[HSE06@PBE] Ba2SrF6 (space group P-3m1), sheared by +3.38% between the [0001] and [11-20] axes: calculated direct gap Eg,dir = 8.905 eV
[r2SCAN+rVV10] GeBiSb3Te7 (space group P3m1), -1.5% biaxial strain in the (0001) plane: unit-cell edge length a = 4.232 Å, unit-cell edge length c = 24.59 Å, density = 6.705 g/cm3, avg. NN distance rNN = 3.005 Å, shortest Sb–neighbor distance in the first coordination shell = 2.986 Å, distance from Sb to its farthest first-shell neighbor = 3.172 Å